DFT results

EuThIr4 in F-43m by DFT-r2SCAN => K0 203 GPa
rubidium hydroxide in Cmc2₁ by DFT-r2SCAN => K0 26 GPa
epsilon-Hf₃N₂ by DFT-r2SCAN => K0 223 GPa
Gd₂MgGeO₆ in P2₁/c by DFT-r2SCAN => K0 175 GPa